| Formula | Symmetry | Case | Functional | Remark | Result |
|---|---|---|---|---|---|
| rock-salt InP | - | -2.25% [111] uniaxial strain, lateral dimensions fixed | GFN1-xTB (tight binding) | - | E(ε) − E(0) 4.198 meV atom⁻¹; applied uniaxial stress (σ > 0 for tension) -3.206 GPa |
| monoclinic TeSe2 | C2 | under uniaxial strain of -3% in the [010] direction | rVV10 | doubtful: it relaxed to a cell whose proportions differ from the given one's by over 8% | E(ε) − E(0) 2.186 meV atom⁻¹; applied uniaxial stress (σ > 0 for tension) -0.808 GPa |
| anatase TiO2 | - | biaxial ε∥ = -1%, (100) plane | r²SCAN | - | E(ε) − E(0) 2.549 meV atom⁻¹; mean in-plane stress (negative in compression) -3.403 GPa |
| tetragonal PtNi4 | I4/m | under uniaxial strain of -1.5% in the [110] direction | SevenNet-0 (machine-learned potential) | - | E(ε) − E(0) 0.984 meV atom⁻¹; applied uniaxial stress (σ > 0 for tension) -1.742 GPa |
| rhombohedral Cd3GeI8 | R-3m | biaxially strained by +1% in the (0001) plane, cell otherwise fixed | r2SCAN+rVV10 | - | E(ε) − E(0) 1.287 meV atom⁻¹; mean in-plane stress (negative in compression) 0.561 GPa |
| orthorhombic CsPbBr3 | - | under uniaxial strain of +1.6% in the [001] direction | LDA | - | E(ε) − E(0) 0.685 meV atom⁻¹; applied uniaxial stress (σ > 0 for tension) 0.396 GPa |
| BeHgS2 | Cm | +1.5% biaxial strain in the (001) plane | PET-OMat-S (machine-learned potential) | - | E(ε) − E(0) 2.740 meV atom⁻¹; mean in-plane stress (negative in compression) 1.461 GPa |
| tetragonal MgC2 | P4_2/mnm | biaxial ε∥ = +1.6%, (110) plane | PBEsol | - | E(ε) − E(0) 3.488 meV atom⁻¹; mean in-plane stress (negative in compression) 2.952 GPa |
| monoclinic Rb2HfCl2I4 | C2/m | under uniaxial strain of -0.5% in the [100] direction | PBEsol | - | E(ε) − E(0) 0.062 meV atom⁻¹; applied uniaxial stress (σ > 0 for tension) -0.108 GPa |
| monoclinic Cs2SrMg2S4 | C2/m | biaxial ε∥ = -0.8%, (001) plane | PBEsol | - | E(ε) − E(0) 0.738 meV atom⁻¹; mean in-plane stress (negative in compression) -0.519 GPa |
| Pt | - | under uniaxial strain of +1% in the [001] direction | PET-OMat-S (machine-learned potential) | - | E(ε) − E(0) 0.441 meV atom⁻¹; applied uniaxial stress (σ > 0 for tension) 0.902 GPa |
| K2NiF4-type Ba2SnO4 | - | biaxial ε∥ = +0.8%, (001) plane | PBEsol | - | E(ε) − E(0) 1.235 meV atom⁻¹; mean in-plane stress (negative in compression) 1.500 GPa |
| tetragonal CdHg2Zn2Se5 | I-4m2 | biaxial ε∥ = +2%, (001) plane | r²SCAN | - | E(ε) − E(0) 3.303 meV atom⁻¹; mean in-plane stress (negative in compression) 0.983 GPa |
| hexagonal SrMgAl4 | P6/mmm | under uniaxial strain of +1% in the [11-20] direction | rVV10 | doubtful: the k-mesh, or the interpolation on it, may be too coarse | E(ε) − E(0) 0.253 meV atom⁻¹; applied uniaxial stress (σ > 0 for tension) 0.456 GPa |
| delafossite YCuO2 | R-3m | +2% biaxial strain in the (11-20) plane | MACE-MPA-0 (machine-learned potential) | - | E(ε) − E(0) 9.090 meV atom⁻¹; mean in-plane stress (negative in compression) 4.554 GPa |
| tetragonal ordered In0.5Al0.5P | P-4m2 | biaxial ε∥ = +3%, (001) plane | vdW-DF2 | - | E(ε) − E(0) 12.68 meV atom⁻¹; mean in-plane stress (negative in compression) 2.681 GPa |
| monoclinic GaAl3PAs3 | Cm | biaxial ε∥ = -1.5%, (010) plane | vdW-DF2 | - | E(ε) − E(0) 4.723 meV atom⁻¹; mean in-plane stress (negative in compression) -2.081 GPa |
| BaSrSe2O6 | R-3 | +1% uniaxial strain along [1-100] | r²SCAN | - | E(ε) − E(0) 0.332 meV atom⁻¹; applied uniaxial stress (σ > 0 for tension) 0.602 GPa |
| AlBN2 | P-4m2 | +2% biaxial strain in the (001) plane, other dimensions held | PBEsol | - | E(ε) − E(0) 11.62 meV atom⁻¹; mean in-plane stress (negative in compression) 11.45 GPa |
| tetragonal Ge5Si | I-4m2 | biaxial ε∥ = -0.8%, (001) plane | PET-MAD-S 1.6 (machine-learned potential) | - | E(ε) − E(0) 1.012 meV atom⁻¹; mean in-plane stress (negative in compression) -0.933 GPa |
| tetragonal Na2Bi2O2SSe | P4mm | under uniaxial strain of +1.5% in the [001] direction | PET-OMAD-S+D3(BJ) (machine-learned potential) | - | E(ε) − E(0) 0.935 meV atom⁻¹; applied uniaxial stress (σ > 0 for tension) 1.118 GPa |
| monoclinic Ag2ZnSiO4 | Pc | biaxial ε∥ = -1.5%, (001) plane | PBEsol | - | E(ε) − E(0) 1.920 meV atom⁻¹; mean in-plane stress (negative in compression) -1.579 GPa |
| Rb2HgO2 | I4/mmm | -3% biaxial strain in the (110) plane, other dimensions held | PBEsol | - | E(ε) − E(0) 13.47 meV atom⁻¹; mean in-plane stress (negative in compression) -3.072 GPa |
| tetragonal VNi6Bi | P4/mmm | biaxial ε∥ = -3%, (001) plane | SevenNet-0 (machine-learned potential) | - | E(ε) − E(0) 18.38 meV atom⁻¹; mean in-plane stress (negative in compression) -8.870 GPa |